Simulation summary

[r²SCAN+SOC] Pd3CaB (space group P4mm): cell volume per atom = 15.6 Å³/atom